{"formula": "surface reaction N₂H₄(ads) → NH₂NH(ads) + H(ads) on Rh(211) precovered with 1.7 ethylcyclopentadienyl groups per nm²", "case": "A = 1.78 nm²", "xc": "rev-vdW-DF2", "remark": "this method missed its lab check on clean surfaces' barriers; the clean surface's cell may differ in width", "change in apparent activation energy relative to the clean surface, both measured from the gas phase [eV]": 0.26}
{"formula": "amorphous In-Zn mixed oxide with a molar In-to-Zn ratio of 1:3", "case": "Zn atom (bonded to 5 O; 2.50 Å from the defect) at interstitial H (charge -1; as a hydroxyl; nearest metals Zn at 2.3 Å, Zn at 2.4 Å, Zn at 2.5 Å, Zn at 2.5 Å and Zn at 2.5 Å)", "xc": "LAK on r2SCAN geometries", "remark": "such values missed their lab check; a learned potential made the glass; it may ionize in a larger cell; metals trap two of the electrons, and in HSE06 such forms are almost never as stable as charge +1", "⁶⁷Zn quadrupolar coupling constant C_Q [MHz]": 19.6}
{"formula": "wurtzite-phase Al₀.₆₇Sc₀.₃₃N(0001) layer between two molybdenum (110) contacts held at the same potential", "case": "8 cation planes thick, ordered alloy with zigzag chains of the rarer cation, bcc Mo strained to fit the film, abrupt single-domain model, with 1/3 N added for each outermost cation at its top interface", "xc": "r2SCAN+rVV10", "remark": "not checked against measurements; an electrode reconstructed; such voltages were far off in lab checks, mostly with the wrong sign", "built-in potential difference at zero D field (electron SBH, top minus bottom) [V]": 0.14}
{"formula": "clean GaN(10-10)", "case": "ordered monolayer of the carboxylic acid C12H25NO2 (R-COOH → RCOO* + H*, R = 11-aminoundecyl, H* on a surface anion), areal density 4.06 nm⁻², 2-molecule supercell", "xc": "BEEF-vdW on rev-vdW-DF2 geometries", "remark": "this kind of calculation missed its lab check; such changes were mostly too negative", "WF shift vs. uncoated substrate (flat-band vacuum-level step) [eV]": -0.71}
{"formula": "AlCl3 adsorbed on Al-terminated RuAl(100) precovered with 13.0 F per nm²", "case": "1.07 nm² cell", "xc": "rev-vdW-DF2", "remark": "this method missed its lab check on clean surfaces; the surface itself rearranges; the layer rearranges into a higher form than its reference, and a lower one may exist; it binds differently on the clean surface", "shift in adsorption energy vs. the clean surface (positive if weaker) [eV]": 1.06}
{"formula": "rutile SnO₂", "sg": "P4₂/mnm, tetragonal", "case": "Re substituting for Sn, charge +2, spin 1/2, about D2h symmetry", "xc": "HSE06", "sum of O atomic spin populations [electrons]": 0.17, "sum of Re atomic spin populations [electrons]": 0.77, "sum of Sn atomic spin populations [electrons]": 0.06}
{"formula": "Cl_O in amorphous In-Ga-Zn-O (In:Ga:Zn = 3:1:1)", "case": "mean of the values at the individual sites", "xc": "HISS", "remark": "a learned potential made the glass; not checked against measurements; a lower hop is often missed; one hop doesn't show how mobile it is", "minimum Cl jump barrier, charge state +1 [eV]": 1.79}
{"formula": "BN", "sg": "F-43m, cubic", "case": "Fe substituting for B, spin magnetic moments of 5 and 4 μB in charge states 0 and -1, respectively", "xc": "r2SCAN", "remark": "such energies were too low in their lab check", "classical (Franck-Condon) emission energy for radiative electron capture at charge 0 [eV]": 1.78, "Franck-Condon photoionization energy for electron release from charge -1 [eV]": 2.51, "vertical emission energy for radiative hole capture at charge state -1 [eV]": 2.48, "Franck-Condon photoionization energy for hole release from charge 0 [eV]": 3.22}